| Compound | Symmetry | Case | experimental value | Functional | Density [g/cm³] | Mean distance to the nearest neighbour [Å] | Shortest distance from H to its first shell of neighbours [Å] | Longest distance from H to its first shell of neighbours [Å] | Strain normal to the (001) plane [%] |
|---|---|---|---|---|---|---|---|---|---|
| γ-VH2 | Fm-3m | -1% biaxial strain in the (001) plane | unstrained VH2 (Fm-3m): density = 4.55 g/cm³ | PBEsol | 4.929 | 1.796 | 1.796 | 1.796 | 0.831 |